Bi4Ti3O12 in R-3 / r2SCAN+U / formation energy -2.26 eV/atom
LiCuRu4O8 in F-43m / DFT (r2SCAN) / volume 10.7 Å³/atom
Ti2Ni2GeSi in P-4m2 / DFT (r2SCAN) / density 6.00 g/cm³ / energy above competing phases 23 meV/atom / cohesive energy 5.32 eV/atom
Gd2MnAl3 in P63/mmc / DFT (r2SCAN) / density 6.09 g/cm³ / energy above competing phases -51 meV/atom / cohesive energy 4.18 eV/atom / states at Fermi level 0.31 per eV per atom
PF3·2HF in P1, (110) surface / r2SCAN+rVV10 / surface energy 0.11 J/m2
VO2 in P21/c / SCAN / largest atomic moment 0.79 μB / magnetisation 0.36 T / lead of parallel spins over the best other order 15 meV per magnetic atom
HoSc2Mn9 in R-3m / DFT (r2SCAN) / density 6.07 g/cm³ / energy above competing phases 37 meV/atom / states at Fermi level 0.65 per eV per atom
ScHfOs2 in Fm-3m / DFT (r2SCAN) / volume 16.7 Å³/atom
Zn5GeAs2S4 in P-4m2, bands: hse06, direction: fastest, kelvin: 300, field: 100, length: 50, alpha: 0.7 / ensemble Monte Carlo (on r2SCAN's valleys corrected by HSE06, with an input set by hand) (remark: with an input chosen by hand) / maximum drift velocity of electrons 1.58 10⁷ cm/s / field at which electrons reach 90% of their maximum velocity 20 kV/cm / electron mobility along the field by Monte Carlo 1100 cm²/(V s)
BaPo in P63/mmc, (10-10) surface / r2SCAN+rVV10 / ionization energy 4.58 eV
SrAcGaTiO6 in F-43m / PBE0 / net magnetic moment 0.00 μB/atom
KTaW2Si6N12 in P-62m, temperature: 300 / DFT (r2SCAN) / lattice thermal conductivity in its best direction at 300 K by the Boltzmann equation in r2SCAN 113.10 W/(m K) / mean lattice thermal conductivity with one isotope of each element at 300 K by the Boltzmann equation in r2SCAN 81.40 W/(m K) / share of the heat-carrying phonons' scattering that is by four-phonon collisions at 300 K by the Boltzmann equation in r2SCAN 3.8 % / free path beyond which half of the heat is carried at 300 K by the Boltzmann equation in r2SCAN 103.9 nm / lattice thermal conductivity along a at 300 K by the Boltzmann equation in r2SCAN 113.10 W/(m K) / lattice thermal conductivity along b at 300 K by the Boltzmann equation in r2SCAN 113.10 W/(m K)